DFT (r2SCAN) gives Na₂PdC₂ (space group P3̄m1, no. 164) (under 5 GPa pressure) a volume of 16.0 Å³/atom.
DFT (LDA) gives zinc-blende boron antimonide a volume of 17.5 Å³/atom.
r2SCAN+rVV10 gives KMgBO₃ (space group P6₃/mmc, no. 194) a hole effective mass (harmonic mean over directions) of 1.276 mₑ.
DFT (LDA) predicts that Al2AsSb (space group R3m) (at 2 GPa) has a theoretical electronic band gap of 0.61 eV.